compound & symmetry & case & theory & remark & result \\
\hline
one Ag atom on free-standing pristine monolayer h-BN & - & - & r²SCAN+rVV10 & not checked against measurements & through-plane migration barrier across the sheet from the landing site 8.79 eV \\
LiRuGa2 & Fm-3m & geometry optimized at the r²SCAN level & hybrid DFT (HSE06) & - & mean Fermi velocity vF 9.28 ×10⁵ m/s \\
polar orthorhombic (Pca21) ZrO2 with Tm on 18.8% of the cation sites and compensating vacancies on 4.69% of the O sites & - & relaxed lattice parameters and positions (zero stress), one Zr26Tm6O61 SQS, no configurational averaging & r²SCAN+rVV10 & not checked against measurements; the polar phase is strongly distorted & bulk modulus (Voigt–Reuss–Hill average) 198 GPa; G_VRH 85 GPa \\
fluorinated anatase TiO2(101), with 5.2 terminal F and 5.2 bridging F per nm² & - & etch step *TiF2 + HF(g) → *TiF2-F + H (on 1 F) (HF splitting its H-F bond), A_cell = 1.16 nm² & r²SCAN+rVV10 & not checked against measurements; other bonds change too; the product isn't quite the equation's & reaction energy ΔEr (product relative to isolated reactants) -0.24 eV \\
alpha-cristobalite SiO2 (101) surface, single silanol coverage 4.9 /nm² & - & reaction O-H* + SiPh(OMe)3 → O-Si(OMe)3* + C6H6 (first ligand exchange), in-plane supercell area 1.63 nm² & transition-state theory on r²SCAN+rVV10 & this method missed its lab check on barriers & log10 k_ads→TS (k in s⁻¹) at 100 °C -8.0; log10 k_ads→TS (k in s⁻¹) at 200 °C -3.6; log10 k_ads→TS (k in s⁻¹) at 300 °C -0.8; log10 k_ads→TS (k in s⁻¹) at 400 °C 1.2 \\
Si0.5Ge0.5(100)-(2×1), with one Cl on each dimer atom versus amorphous SiO2 with 4.1 OH per nm² & - & initial uptake of Ge2H6 with no inhibitor, P_prec = 10 Pa & transition-state theory on HSE06-D3(BJ)//r²SCAN+rVV10 (no better than guessing on published processes) & r2SCAN+rVV10 missed its lab check on sticking probabilities; first steps on ideal surfaces, not a film's selectivity; one patch of a glass that a learned potential made; the limits are for a further step that takes 1 s or no time; the slab has a lower form; this approach missed its lab check on selectivity; uptake on Cl-terminated SiGe may be too low & lower limit of [log10 R_uptake(Cl-terminated SiGe) − log10 R_uptake(SiO2)] at 400 °C -4.1; lower limit of [log10 R_uptake(Cl-terminated SiGe) − log10 R_uptake(SiO2)] at 500 °C -5.3; lower limit of [log10 R_uptake(Cl-terminated SiGe) − log10 R_uptake(SiO2)] at 600 °C -6.2; upper bound on the difference in log10 uptake rate at 400 °C (Cl-terminated SiGe minus SiO2) 1.2; upper bound on the difference in log10 uptake rate at 500 °C (Cl-terminated SiGe minus SiO2) 1.1; upper bound on the difference in log10 uptake rate at 600 °C (Cl-terminated SiGe minus SiO2) 1.0 \\
aluminum-doped Si3Ge (P-4m2) containing 3.8×10²⁰ cm⁻³ of substitutional Al_Ge (3.12% of that sublattice) & - & ordered alloy, neutral dopants in a periodic supercell, undoped r2SCAN lattice parameters, without SOC & TASK on r²SCAN geometries & not checked against measurements & VBM energy of the doped crystal relative to the pristine VBM, after alignment at the host cores 0.073 eV; fraction of spectral weight preserved at the valence band edge 95 %; Al-projected weight of the valence-band edge 1.7 %; doping-induced conduction band edge shift (aligned at the host cores) 0.039 eV; fraction of spectral weight preserved at the conduction band edge 98 %; Al contribution to the conduction band minimum 0.4 % \\
dipolar dissociation (DD) channel e⁻ + RuF2Cl → F⁻ + [RuFCl]⁺ + e⁻ (gas phase) & - & - & r²SCAN-D4//ωB97X-D3(BJ) & not checked against measurements & reaction threshold energy from thermochemistry at 0 K 10.21 eV \\
Si0.5Ge0.5(001)-2×1 with Cl surface coverage, in-plane lattice constant fixed to that of Si (ε = −2.0%) & - & reaction SiCl2(g) + Cl* → SiCl3* (insertion in a surface bond) at a surface Si atom, in-plane supercell area 2.36 nm² & ωB97M-V//r²SCAN+rVV10 & not checked against measurements; one random arrangement of the alloy & activation energy from the adsorbed state 0.52 eV; transition state energy with respect to the isolated reactants 0.19 eV; reverse barrier 1.72 eV; overall activation energy, largest rise from any state to a later one 0.52 eV \\
clean (110) surface of molybdenum & - & reaction [C4H9S]* + Mo(NMe2)4 → NMe2* + [C4H9S]Mo(NMe2)3 (Mo(NMe2)4 = tetrakis(dimethylamido)molybdenum) at a full inhibitor layer of butanethiol (bound by BuSH → C4H9S* + ½ H2; 5.9 per nm²), less one molecule per cell,, surface cell area 1.54 nm², p = 10 Pa & transition-state theory on optB88-vdW//r²SCAN+rVV10 & not checked against measurements; from a constrained structure, not a true saddle; its electronic state is in doubt; the final products' energy is unknown; with estimated vibrations & log10(r_net / s⁻¹) per site at 150 °C, competing reactions neglected -77.0; log10(r_net / s⁻¹) per site at 250 °C, competing reactions neglected -63.3; log10(r_net / s⁻¹) per site at 350 °C, competing reactions neglected -54.0 \\
rearranged form of amorphous InGaZnO4 with OH, after replacing 0.9 OH per nm² by F & - & reaction OH(surface) + 1/2 F2(g) → F(surface) + 1/2 O2(g) + 1/2 H2(g), 1.16 nm² cell & HSE06//r²SCAN+rVV10 & not checked against measurements; one patch of a glass that a learned potential made & mean reaction energy between zero coverage and this coverage -0.73 eV \\
gaseous TiI2 & - & name: titanium diiodide & ωB97M-V without VV10//ωB97X-D3(BJ) & - & dipole moment μ 0.00 D \\